Simulation summary

HSE06 run on near-interface Si dangling bond backed by three Si, SiO2 on Si(001), 0.7 Å into the Si from interface 2, total charge -1, reaction: Si-H + H in a bond of the channel → bare Si + H2 (remark: one path at one site in one model; the bonds that change differ from those named; this method missed its lab check) finished: energy of the initial state relative to the neutral dangling bond alone, H2 in the gas and an electron at the conduction edge of Si = -0.10 eV, energy of the transition state relative to the neutral dangling bond alone, H2 in the gas and an electron at the conduction edge of Si = 0.74 eV, energy of the final state relative to the neutral dangling bond alone, H2 in the gas and an electron at the conduction edge of Si = -0.25 eV